Calculated properties

With r2SCAN+rVV10, we obtain for a (100) slab of NiMg4O5 in C2/m, No. 12 (slab thickness = 12.8 Å) a total magnetic moment per atom of 0.22 μB per atom.

Calculations on a (101) slab of Al3ZnCo2 in P4/mmm, No. 123 (slab thickness = 10.9 Å) with r2SCAN+rVV10 yield a total magnetic moment per atom of 0.24 μB per atom.

With r2SCAN meta-GGA, we obtain for a (11-20) slab of NiCo3Rh2 in P3m1, No. 156 (slab thickness = 6.4 Å) a total magnetic moment per atom of 1.40 μB per atom.

With DFT (PBEsol), we obtain for a (100) slab of Mn2YPN in Cmcm, No. 63 (slab thickness = 3.6 Å) a total magnetic moment per atom of 0.74 μB per atom.

With r2SCAN+rVV10, we obtain for VMnCsCl6 in P312, No. 149 a total magnetic moment per atom of 0.78 μB per atom.

Calculations on half-Heusler PbAuHo with DFT (PBEsol) yield a total magnetic moment per atom of 1.22 μB per atom.

Calculations on the (10-10) surface of MoCo5 in P-62m (3.8 Å film) with DFT (PBEsol) yield a total magnetic moment per atom of 1.09 μB per atom.

Calculations on VKHFCl2 in Pmmm, No. 47 with HSE06 hybrid DFT yield a total magnetic moment per atom of 0.33 μB per atom.

Calculations on FeNb2O6 in C2/m with r2SCAN+rVV10 yield a total magnetic moment per atom of 0.44 μB per atom.

With HSE06 hybrid DFT, we obtain for VMoF6 in P4/mmm a total magnetic moment per atom of 0.62 μB per atom.

Calculations on a (0001) slab of Ga2CoFe4 in R-3m, No. 166 (slab thickness = 5.8 Å) with r2SCAN meta-GGA yield a total magnetic moment per atom of 1.85 μB per atom.

Calculations on the (110) surface of GdAg2 in I4/mmm (13.0 Å film) with DFT (PBEsol) yield a total magnetic moment per atom of 2.38 μB per atom.

Calculations on the (001) surface of FeCo3Ge in Cmcm (4.0 Å film) with r2SCAN+rVV10 yield a total magnetic moment per atom of 1.67 μB per atom.

With HSE12, we obtain for MnPd3Al4 in P4/mmm a total magnetic moment per atom of 0.43 μB per atom.

Calculations on a (10-10) slab of FeTiP in P-62m, No. 189 (slab thickness = 5.1 Å) with HSE06 hybrid DFT yield a total magnetic moment per atom of 0.78 μB per atom.

Calculations on a (100) slab of Sn6Co4Y in I-42m, No. 121 (slab thickness = 9.9 Å) with HSE06 hybrid DFT yield a total magnetic moment per atom of 0.46 μB per atom.

Calculations on FeCuSb2O6 in R3 with r2SCAN meta-GGA (remark: doubtful: a reported test of magnetic order or of stability may not show what is said of it) yield a total magnetic moment per atom of 0.50 μB per atom.

With GAM, we obtain for a (110) slab of AlPtCoMn in F-43m, No. 216 (slab thickness = 8.4 Å) a total magnetic moment per atom of 1.36 μB per atom.

Calculations on a (010) film of Cu3GeO4 (about 11 Å thick (on the ordered crystal's own axes), with S for the outermost O) with r2SCAN meta-GGA yield a total magnetic moment per atom of 0.06 μB per atom.

Calculations on Rh2Co3 in R-3m with PBEsol+SOC yield a total magnetic moment per atom of 1.25 μB per atom.

In the lab, Fe (Im-3m) shows a saturation moment per atom of 2.219 μB (bcc). Calculations on bcc Fe in Im-3m with r2SCAN meta-GGA yield a total magnetic moment per atom of 2.65 μB per atom.

Calculations on Ni3Pt2Co2 in R-3m, No. 166 with r2SCAN+rVV10 yield a total magnetic moment per atom of 0.98 μB per atom.

With HSE12s, we obtain for a thin (001)-oriented layer of Co7Nb2 (slab thickness of about 12 Å) a total magnetic moment per atom of 1.44 μB per atom.

Calculations on a thin (010)-oriented layer of Cu5Rh (roughly 7 Å in thickness, outermost Cu sites occupied by Ni) with HSE06 hybrid DFT yield a total magnetic moment per atom of 0.53 μB per atom.